Calculations on the etch step *ReBr2 + *Br → ReBr3(g) (the Re is an adatom, and takes Br from the terrace) on Re(0001) whose terrace holds 1.0 Br atoms per nm² (surface unit cell of 1.05 nm²) with RPBE//r2SCAN+rVV10 (remark: not checked against measurements; the initial surface has a lower form) yield a reaction energy with the products still adsorbed of 0.82 eV and an E(adsorbed product, lowest form found) − E(reactant state) of 0.77 eV.
Calculations on the Al adatom on the Al termination of I4/mmm-Al4Ca(101) (most stable termination, unreconstructed) with RPBE (remark: the same calculation in r2SCAN missed its lab check on pure metals' adatoms; this ideal face wouldn't be stable in equilibrium) yield an Em (∥ [010]) of 0.48 eV, an ETS − E(lowest metastable state) on the migration path along [010] of 0.45 eV and an Em⊥, migration barrier perpendicular to the [010] direction of 0.88 eV.
Calculations on a C atom (bonded to O and Mo, and to Ti of the surface) of intact adsorbed Mo(CO)6 on bare TiN(100) (coverage 0.86 per nm²) with r2SCAN+rVV10 yield a carbon–oxygen bond length of 1.23 Å, a carbon–molybdenum bond length of 2.24 Å, a distance from adsorbate C to the bonded surface Ti atom of 2.12 Å and a height along the surface normal, measured from the adsorbate-free slab's topmost heavy atom of 1.8 Å.
Calculations on gaseous RhCp(CO)(NMe3) with ωB97M-V//PBE0-D3(BJ) yield a spin multiplicity 2S+1 of the electronic ground state of 1.
Calculations on CH3CH2I adsorbed on Cu(111) with rev-vdW-DF2 yield a shortest I–Cu bond length between adsorbate and surface of 2.76 Å, a C-H bond length of the adsorbed species of 1.10 Å, an intra-adsorbate C–C bond length of 1.50 Å and a C-I bond length of the adsorbed species of 2.23 Å.
Calculations on one W atom replacing one Si atom 4.4 Å under the Si-terminated (112) face of WSi2 in its tetragonal form with RPBE on rescaled rev-vdW-DF2 geometries (remark: the same calculation in rev-vdW-DF2 missed its lab check on pure metals) yield a W_Si defect formation energy with chemical potentials from solid W and solid Si of 2.26 eV.
Calculations on dissolved Mn in Ti2N (space group P42/mnm) (rich limits set by the pure elements or spontaneous vacancies, ignoring other compounds) with optB86b-vdW on r2SCAN geometries (remark: not checked against measurements) yield an equilibrium activation energy for diffusion by the interstitial mechanism, relative to its most stable site (Ti-rich limit) of 2.00 eV and an equilibrium activation energy for diffusion by the interstitial mechanism, relative to its most stable site (N-rich limit) of 4.17 eV.
Calculations on an O vacancy (charge +1; the missing O was bonded to 1 Ga and 3 Zn; nearest metals Ga at 1.9 Å, Zn at 2.5 Å, Zn at 2.6 Å, Zn at 2.7 Å and Ga at 3.6 Å) in a-GaZnO (Ga:Zn = 1:1) with LAK on r2SCAN geometries (remark: not checked against measurements; a learned potential made the glass; this form is never the stable one in HSE06) yield an overall ESR hyperfine broadening from In, Ga and H nuclei (standard deviation σ) of 133.3 mT, an rms EPR linewidth ΔB_rms (whole pattern, In, Ga and H hyperfine structure, top-contributing nucleus left out) of 2.9 mT and a spin participation number divided by the number of atoms in the cell (N ≈ 160) of 0.026.